G0W0 from r²SCAN + r²SCAN relaxation energies gives the tungsten interstitial (W$_{i}$) in tetragonal AlInP$_{2}$ [#115] (remark: a lower state may be missing; spin-orbit coupling matters here, and is left out; less sure for a partly filled d or f shell; not converged with the cell's size; not checked against measurements) a transition level above valence band (+1/0) of 1.35 eV. LAK on r²SCAN geometries predicts that an O atom (bonded to 2 In and 1 Ga; 2.85 Å from the defect) at an O vacancy with one H 2.3 Å away (charge -1; as H on metal; the missing O was bonded to 1 In and 3 Ga; the metals nearest to the vacant site are Ga at 1.6 Å, Ga at 1.7 Å, Ga at 2.3 Å, In at 2.7 Å and Ga at 3.3 Å) in amorphous In-Ga-O with In:Ga = 1:2 (remark: such values missed their lab check; a learned potential made the glass; metals trap two of the electrons, and in HSE06 such forms are almost never as stable as charge +1) has a quadrupole coupling C_Q of ¹⁷O of 4.70 MHz.